Crystal, Symmetry, Theory, Inversion energy by r2SCAN (negative if inverted) [eV]
chalcopyrite ZnGeSb2, -, r2SCAN with spin-orbit coupling, 0.05
GeSiSe2, #11, r2SCAN with spin-orbit coupling, -0.16